Calculated properties

rubidium lanthanum lead fluoride (RbLaPbF$_{6}$) (space group P3), same cell size and shape as CsLaPbF$_{6}$; DFT-HSE06; theoretical band gap E$_{g}$: 6.53 eV
SnGe12Si3 (space group P3m1), +1.5% biaxial strain in the (0001) plane; HISS; theoretical direct band gap: 0.407 eV; energy relative to the unstrained structure: 6.540 meV/atom; average in-plane normal stress (+ tensile, − compressive): 3.027 GPa